NbMoCN (P-6m2), Sb substituting for Mo, 1 in 8 / HSE06 hybrid DFT / density of states within about 0.4 eV of the Fermi level 0.288 states/eV per atom
Sr2RuAlO6 (Fm-3m, #225), neutral Al vacancy defect, 40-atom host supercell / DFT-LDA (remark: not the ground state) / calculated gap between filled and empty levels 0.000 eV
Ga3P2As (C222, #21), neutral Ga on the P site (site 3 of 3), 24-atom host supercell / r2SCAN meta-GGA / mean outward shift of the defect site's first shell of neighbours 0.069 Å / largest shift of a host atom 0.105 Å
(101) BaCaGa surface (P4/nmm, #129), d_slab = 8.6 Å / DFT (PBEsol) / work function 2.42 eV